{"compound": "AlBAs2", "space_group": "R3m", "system": "ε = -3% along [1-100], all other strain components zero", "method": "CHGNet 0.3.0 (machine-learned potential)", "lowest optical phonon at the zone centre (negative if imaginary) [cm⁻¹]": 41.57}
{"compound": "AgAuIn2", "space_group": "P-3m1", "method": "PET-OMat-S (machine-learned potential)", "volume [Å³ per atom]": 23.8}